| compound | space group | system | functional | remark | result |
|---|---|---|---|---|---|
| Si | - | substitutional sulfur adjacent to substitutional platinum, q = -1, S = 1/2, approximate Cs symmetry | r2SCAN on HSE06 geometries | this charge is never the stable one | integrated spin density summed over all Pt sites 0.22 electrons; integrated spin density summed over all S sites 0.02 electrons; integrated spin density summed over all Si sites 0.77 electrons |
| MoSi2 | I4/mmm, tetragonal | decohesion at a (001) layer of oxygen atoms substituting for silicon, C11b structure, 2.44 O per nm² or 1 per 4 primitive cells of the plane, charge-neutral cell, cleaved between atomic planes 1.33 Å apart, Si-terminated on both sides | r2SCAN+rVV10 on r2SCAN geometries | not checked against measurements | change in relaxed cleavage energy per oxygen atom (energy of segregation from the crystal to the cleaved surface, negative means embrittlement) -4.68 eV; relative change in relaxed work of separation with respect to the pure crystal -33.4 %; Griffith work of fracture after relaxation (both fracture surfaces together) 3.65 J m-2 |
| amorphous InGaZnO_x (In/Ga/Zn molar ratio 2/1/2) | - | O atom (bonded to 1 In and 2 Zn; 2.99 Å from the defect) at an O vacancy (charge 0; the missing O was bonded to 2 In and 1 Zn; nearest metals In at 1.9 Å, Zn at 2.3 Å, Zn at 2.6 Å, In at 2.7 Å and Zn at 3.2 Å) | r²SCAN | such values missed their lab check; a learned potential made the glass; it may ionize in a larger cell | C_Q (e²qQ/h) of ¹⁷O 5.27 MHz; ηQ 0.46 |
| initially bare α-Al2O3(1-102), after replacing 8.2 O per nm² by S | - | reaction O(surface) + 1/2 S2(g) → S(surface) + 1/2 O2(g), 1.22 nm² surface cell | RPBE//r2SCAN+rVV10 | not checked against measurements; a rebuilt layer, which a real surface needn't reach | mean ΔE_rxn from zero up to this coverage 2.01 eV |
| amorphous Ga2O3 | - | O atom (bonded to 2 Ga; to 3 Ga without the defect; 2.88 Å from the defect) at an O vacancy holding one H (charge -1; as H on metal; the missing O was bonded to 3 Ga; nearest metals Ga at 1.5 Å, Ga at 1.8 Å, Ga at 2.2 Å, Ga at 3.3 Å and Ga at 3.4 Å) | HSE06 on r2SCAN geometries | such values missed their lab check; a learned potential made the glass; metals trap two of the electrons | C_Q (e²qQ/h) of ¹⁷O 5.94 MHz |
| Ni2Si | Pnma, orthorhombic | germanium diffusion via vacancies, Ni sublattice, paired with V_Ni, lattice parameters b < a < c | PBEsol on r2SCAN geometries | not checked against measurements | vacancy–solute binding energy, positive for attraction 0.30 eV |
| gas-phase protolysis Pt(MeCp)(CH3)2(OH) + H2O → Pt(MeCp)(CH3)(OH)2 + CH4 | - | - | r2SCAN-D4//ωB97X-D3(BJ) | the same calculation in ωB97M-V missed its lab check on transition metals' reaction enthalpies | 298 K reaction enthalpy 15.0 kJ mol⁻¹ |
| gas-phase addition of HF to RuO4 to form RuO3(OH)F | - | - | PBE0-D3(BJ)//ωB97X-D3(BJ) | not checked against measurements | enthalpy barrier at 298 K with respect to the free reactants on the singlet potential energy surface 100.5 kJ mol⁻¹ |